First-principles data

| Formula | Symmetry | Case | Theory | Effective mass of electrons [m0] |
|---|---|---|---|---|
| HfMo2O8 | P-3m1 | sheet, 2 layers | LAK | 0.71 |